Calculations on one hafnium atom incorporated on the iridium sublattice of IrAl at 0.3 Å below the Al/Ir-terminated (110) face with rev-vdW-DF2 yield a vertical position of Hf above the clean surface's outermost atoms of -0.02 angstrom, an off-site relaxation distance of hafnium of 0.23 angstrom, a nearest Hf–Ir separation of 2.68 angstrom, a nearest Hf–Al separation of 2.82 angstrom, a QTAIM charge of Hf of 1.29 e and a maximum atomic displacement d_max in the host of 0.34 angstrom.

Calculations on Hf in place of one Al atom 2.4 Å below the Al(111) surface with rev-vdW-DF2 yield a vertical position of Hf above the clean surface's outermost atoms of -2.35 angstrom, an off-site relaxation distance of hafnium of 0.04 angstrom, a nearest Hf–Al separation of 2.86 angstrom, a QTAIM charge of Hf of 0.59 e and a maximum atomic displacement d_max in the host of 0.10 angstrom.

With rev-vdW-DF2, we obtain for the Hf_Mo defect 4.4 Å below the Mo(110) surface a vertical position of Hf above the clean surface's outermost atoms of -4.35 angstrom, an off-site relaxation distance of hafnium of 0.02 angstrom, a nearest Hf–Mo separation of 2.77 angstrom, a QTAIM charge of Hf of 1.03 e and a maximum atomic displacement d_max in the host of 0.07 angstrom.

Calculations on one Hf dopant at a first-layer Ta lattice site of the Ta(110) slab with rev-vdW-DF2 yield a vertical position of Hf above the clean surface's outermost atoms of 0.17 angstrom, an off-site relaxation distance of hafnium of 0.17 angstrom, a nearest Hf–Ta separation of 2.92 angstrom, a QTAIM charge of Hf of 0.59 e and a maximum atomic displacement d_max in the host of 0.08 angstrom.

Calculations on substitutional Hf at the Mo site 2.4 Å below the Si-terminated Mo₃Si(110) surface with rev-vdW-DF2 yield a vertical position of Hf above the clean surface's outermost atoms of -2.34 angstrom, an off-site relaxation distance of hafnium of 0.05 angstrom, a nearest Hf–Mo separation of 2.54 angstrom, a nearest Hf–Si separation of 2.61 angstrom, a QTAIM charge of Hf of 1.09 e and a maximum atomic displacement d_max in the host of 0.13 angstrom.

With rev-vdW-DF2, we obtain for substitutional Hf at the Ni site 0.7 Å below the Si-terminated NiSi₂(111) surface a vertical position of Hf above the clean surface's outermost atoms of -0.10 angstrom, an off-site relaxation distance of hafnium of 0.62 angstrom, a nearest Hf–Si separation of 2.66 angstrom, a QTAIM charge of Hf of 1.26 e and a maximum atomic displacement d_max in the host of 0.61 angstrom.

With rev-vdW-DF2, we obtain for the Si-terminated C54-TiSi₂(111) slab with one Hf-for-Si substitution in its top atomic layer (a < b < c setting, Hf relaxes off-site) (remark: the clean surface is partly reconstructed) a vertical position of Hf above the clean surface's outermost atoms of 0.58 angstrom, an off-site relaxation distance of hafnium of 2.21 angstrom, a nearest Hf–Si separation of 2.62 angstrom, a nearest Hf–Ti separation of 2.64 angstrom, a QTAIM charge of Hf of 0.78 e and a maximum atomic displacement d_max in the host of 0.49 angstrom.

Calculations on the Hf_Rh defect 1.2 Å below the Rh(110) surface with rev-vdW-DF2 yield a vertical position of Hf above the clean surface's outermost atoms of -1.05 angstrom, an off-site relaxation distance of hafnium of 0.15 angstrom, a nearest Hf–Rh separation of 2.65 angstrom, a QTAIM charge of Hf of 1.57 e and a maximum atomic displacement d_max in the host of 0.11 angstrom.

Calculations on the Hf_Cu defect 3.6 Å below the Cu(100) surface with rev-vdW-DF2 yield a vertical position of Hf above the clean surface's outermost atoms of -3.50 angstrom, an off-site relaxation distance of hafnium of 0.06 angstrom, a nearest Hf–Cu separation of 2.60 angstrom, a QTAIM charge of Hf of 1.36 e and a maximum atomic displacement d_max in the host of 0.18 angstrom.

Calculations on Hf_Mo in MoSi₂(101̄1) (hexagonal, Si termination, site depth 4.6 Å) with rev-vdW-DF2 yield a vertical position of Hf above the clean surface's outermost atoms of -4.52 angstrom, an off-site relaxation distance of hafnium of 0.05 angstrom, a nearest Hf–Si separation of 2.59 angstrom, a nearest Hf–Mo separation of 3.13 angstrom, a QTAIM charge of Hf of 1.17 e and a maximum atomic displacement d_max in the host of 0.10 angstrom.

Calculations on the Si-terminated (112) slab of tetragonal WSi₂ with Hf substituted at one Si site 4.4 Å below the surface with rev-vdW-DF2 yield a vertical position of Hf above the clean surface's outermost atoms of -3.97 angstrom, an off-site relaxation distance of hafnium of 0.44 angstrom, a nearest Hf–W separation of 2.60 angstrom, a nearest Hf–Si separation of 2.67 angstrom, a QTAIM charge of Hf of 1.21 e and a maximum atomic displacement d_max in the host of 0.47 angstrom.

Calculations on one hafnium atom incorporated on the nickel sublattice of NiSi at 4.0 Å below the Ni/Si-terminated (111) face (axes chosen so that b < a < c) with rev-vdW-DF2 (remark: metastable, as a structure with a displaced host atom lies lower) yield a vertical position of Hf above the clean surface's outermost atoms of -3.69 angstrom, an off-site relaxation distance of hafnium of 0.42 angstrom, a nearest Hf–Si separation of 2.53 angstrom, a nearest Hf–Ni separation of 2.64 angstrom, a QTAIM charge of Hf of 1.22 e and a maximum atomic displacement d_max in the host of 0.47 angstrom.

Calculations on Hf in place of one Al atom 4.9 Å below the Al/Sc-terminated Al3Sc(111) surface with rev-vdW-DF2 yield a vertical position of Hf above the clean surface's outermost atoms of -4.85 angstrom, an off-site relaxation distance of hafnium of 0.08 angstrom, a nearest Hf–Al separation of 2.89 angstrom, a nearest Hf–Sc separation of 2.97 angstrom, a QTAIM charge of Hf of 0.29 e and a maximum atomic displacement d_max in the host of 0.18 angstrom.

With rev-vdW-DF2, we obtain for Hf in place of one Ir atom in the top plane of the Ir(111) surface a vertical position of Hf above the clean surface's outermost atoms of 0.25 angstrom, an off-site relaxation distance of hafnium of 0.25 angstrom, a nearest Hf–Ir separation of 2.77 angstrom, a QTAIM charge of Hf of 1.64 e and a maximum atomic displacement d_max in the host of 0.04 angstrom.

Calculations on substitutional Hf at the Nb site 3.3 Å below the Si-terminated NbSi₂(101̄2) surface with rev-vdW-DF2 yield a vertical position of Hf above the clean surface's outermost atoms of -3.24 angstrom, an off-site relaxation distance of hafnium of 0.05 angstrom, a nearest Hf–Si separation of 2.66 angstrom, a nearest Hf–Nb separation of 3.20 angstrom, a QTAIM charge of Hf of 1.21 e and a maximum atomic displacement d_max in the host of 0.10 angstrom.

With rev-vdW-DF2, we obtain for Hf in place of one Ir atom 0.8 Å below the Si-terminated IrSi(011) surface (axes b < a < c) a vertical position of Hf above the clean surface's outermost atoms of -0.56 angstrom, an off-site relaxation distance of hafnium of 0.39 angstrom, a nearest Hf–Si separation of 2.65 angstrom, a nearest Hf–Ir separation of 2.74 angstrom, a QTAIM charge of Hf of 1.51 e and a maximum atomic displacement d_max in the host of 0.49 angstrom.

With rev-vdW-DF2, we obtain for Hf in place of one Si atom in the top plane of the Si-terminated CoSi2(111) surface a vertical position of Hf above the clean surface's outermost atoms of 0.37 angstrom, an off-site relaxation distance of hafnium of 0.37 angstrom, a nearest Hf–Co separation of 2.44 angstrom, a nearest Hf–Si separation of 2.84 angstrom, a QTAIM charge of Hf of 1.26 e and a maximum atomic displacement d_max in the host of 0.02 angstrom.